| compound | symmetry | system | theory | remark | result |
|---|---|---|---|---|---|
| Ba₂Mg₂Ga | P1̄ | - | PBEsol | - | electronic DOS in a window of about ±0.4 eV centered on the Fermi energy 0.713 states/eV per atom |
| CaZn₂P₂ | P3̄m1 | (101̄1)-oriented surface, 6.1 Å thick film | r2SCAN | - | calculated direct gap Eg,dir 1.222 eV |
| CuBi | - | substitutional germanium on the bismuth site (11-fold site) in a sheet, 1 out of 16 | r²SCAN+SOC | doubtful: it includes the strain energy of another functional's geometry | substitutional energy 0.5 eV |
| In₄AsSb₃ | C2/m | - | HSE06 | doubtful: it includes the strain energy of another functional's geometry | formation energy per atom 0.0 eV atom⁻¹ |
| CaPtSi | P213 | (001) surface, 9.5 Å film | r2SCAN | - | mean nearest-neighbor separation 2.544 Å; separation of the film's two opposite outermost atomic planes 8.426 Å; minimum nearest-neighbour distance 2.272 Å |
| SrAgO2 | P4/mmm | - | HSE06 | - | elastic Debye temperature θD 380.4 K |
| Mg2ZnS2Se | Cmc21 | - | vdW-DF2 | - | mh* (harmonic average over directions) 0.602 m₀ |
| SrTaIr | P4/nmm | (100) surface, 9.0 Å film | MVS | - | calculated Eg 0.0 eV |
| Sc₃CuAl₂ | P4/mmm | (101)-oriented surface, 12.3 Å thick film | HSE06 | - | work function Φ 3.5 eV |
| In₅AlP₂As₄ | P3m1 | substitutional tellurium on the phosphorus site (next to 3 Al and 1 In), 1 out of 8 | OFR2 | doubtful: it includes the strain energy of another functional's geometry | substitutional energy 0.4 eV |
| ScInZnSe3 | Cmcm | - | r2SCAN | doubtful | conduction-band effective mass 0.79 m₀ |
| Pd5Zn4Al | P4/mmm | (110) surface, 4.4 Å film | optB88-vdW | doubtful: it includes the strain energy of another functional's geometry | surface energy σ 1.5 J/m^2 |
| Fe₂Ni₃Cu | P4/mmm | (101)-oriented surface, 12.1 Å thick film | HSE06 | - | electronic DOS in a window of about ±0.2 eV centered on the Fermi energy 0.356 states/eV per atom; degree of spin polarisation around EF -39.98 %; largest single-site spin moment (m_max) 3.366 μB |
| Nb₂GaC | R3̄m | neutral niobium-on-gallium antisite, 28-atom supercell | HSE06 | - | electronic DOS in a window of about ±0.4 eV centered on the Fermi energy 0.326 states/eV per atom |
| Sr₃Zr₂RuO₉ | P4/mmm | neutral vacancy on the oxygen sublattice (site 2 of 4), 30-atom supercell | r²SCAN+D3(BJ)-ATM | - | electronic DOS in a window of about ±0.4 eV centered on the Fermi energy 0.137 states/eV per atom; degree of spin polarisation around EF -78.59 %; total magnetization of the cell 2.028 μB; largest single-site spin moment (m_max) 0.683 μB |
| Ca₃Rh₈In | Cm | neutral calcium-on-rhodium antisite (site 4 of 4), 36-atom supercell | r2SCAN | - | electronic DOS in a window of about ±0.4 eV centered on the Fermi energy 0.844 states/eV per atom |
| ZnBi₂F₈ | C2/m | (010)-oriented surface, 3.7 Å thick film | r2SCAN | - | conduction band minimum below the vacuum level 3.3 eV |
| Fe₃PdNi₆ | P2₁/m | - | EAM (force field) | - | incompressibility 138 GPa |
| Y₆RhIn₂ | P6̄2m | neutral interstitial indium, 27 atoms per supercell, pure elements as reference | PET-OMat-S (machine-learned potential) | - | energy of formation 0.7 eV |
| Nb₄Mo | I4/m | (110)-oriented surface, 5.1 Å thick film | HSE12 | - | work function Φ 3.9 eV |
| Ta₂Mo₂C₃ | C2/m | - | r²SCAN-L | - | electronic DOS in a window of about ±0.2 eV centered on the Fermi energy 0.410 states/eV per atom |
| IrNiSi₄ | R3̄m | substitutional germanium on the silicon site (4-fold site), 1 out of 16 | LDA | - | electronic DOS in a window of about ±0.4 eV centered on the Fermi energy 0.262 states/eV per atom |
| Co₃Si₂ | P3̄m1 | - | HSE06 | - | electronic DOS in a window of about ±0.4 eV centered on the Fermi energy 0.230 states/eV per atom |
| Sc₂WBiO₈ | Cmmm | (010)-oriented surface, 3.4 Å thick film | r2SCAN | - | calculated Eg 0.0 eV |
| MnFe2CoPt2 | P4mm | - | MACE-MPA-0 (machine-learned potential) | without LO-TO splitting | ω_max(Γ) 230 cm^-1 |
| Hf₂GaN | R3̄m | substitutional zirconium on the hafnium site, 1 out of 14 | HSE06 | - | electronic DOS in a window of about ±0.4 eV centered on the Fermi energy 0.286 states/eV per atom |
| Ba2Nb5O9 | P4/mmm | Cs substituting for Ba, 1 in 4 | optB88-vdW | doubtful: it includes the strain energy of another functional's geometry | substitutional energy 2.4 eV |
| SrMgH4 | Cmc21 | (010) surface, 13.3 Å film | PBEsol | - | calculated Eg 2.5 eV |
| In₃BAs₂Sb₂ | Cm | - | PBEsol | - | incompressibility 58 GPa |
| CaScMg4Cu4 | P-1 | - | PBEsol | - | average bond length from Sc to its 6 closest atoms 2.872 Å |
| CaSn₂Te₃ | P3̄m1 | (101̄0)-oriented surface, 3.9 Å thick film | HSE06 | - | calculated direct gap Eg,dir 0.935 eV |
| V₄Ru₃Co | P4/mmm | - | optPBE-vdW | - | magnetic moment 0.2 μB/atom |